Q: What does r2SCAN give for Mn5C2 [C2/c]?
A: The average imaginary part of the interband relative permittivity (800–2500 nm) is 39.

Q: What does r2SCAN give for Ni4Sb3Se5 [R3]?
A: The average imaginary part of the interband relative permittivity (800–2500 nm) is 34.

Task: estimate the r2SCAN result for Mg2RuSi2 [C2/m].
Answer: average imaginary part of the interband relative permittivity (800–2500 nm) 31

Q: What does r2SCAN give for YbAgSn [P-6m2]?
A: The average imaginary part of the interband relative permittivity (800–2500 nm) is 26.

Task: estimate the r2SCAN result for PdCuAu2 [P4/mmm].
Answer: average imaginary part of the interband relative permittivity (800–2500 nm) 28

Q: What does r2SCAN give for ScHfAu2Ga2 [P-6m2]?
A: The average imaginary part of the interband relative permittivity (800–2500 nm) is 25.

Q: What does r2SCAN give for Sc4AsSe2 [Cmcm]?
A: The average imaginary part of the interband relative permittivity (800–2500 nm) is 28.

Task: estimate the r2SCAN result for LaIn [Cmcm].
Answer: average imaginary part of the interband relative permittivity (800–2500 nm) 26

Task: estimate the r2SCAN result for Y2RhSi3 [P6/mmm].
Answer: average imaginary part of the interband relative permittivity (800–2500 nm) 19

Task: estimate the r2SCAN result for Ca5Cu2Sn [I4/mcm].
Answer: average imaginary part of the interband relative permittivity (800–2500 nm) 31

Task: estimate the r2SCAN result for La2ScPt7P3 [I-4m2].
Answer: average imaginary part of the interband relative permittivity (800–2500 nm) 22

Q: What does r2SCAN give for Li13Si4 [Pbam]?
A: The average imaginary part of the interband relative permittivity (800–2500 nm) is 9.5.

Task: estimate the r2SCAN result for SrPt4Si4 [I422].
Answer: average imaginary part of the interband relative permittivity (800–2500 nm) 13

Q: What does r2SCAN give for TiNb5Mn6 [Immm]?
A: The average imaginary part of the interband relative permittivity (800–2500 nm) is 17.

Q: What does r2SCAN give for Ca7Mg6Si14 [P6/mmm]?
A: The average imaginary part of the interband relative permittivity (800–2500 nm) is 8.8.

Task: estimate the r2SCAN result for CaLa2Zn4Si4 [Immm].
Answer: average imaginary part of the interband relative permittivity (800–2500 nm) 21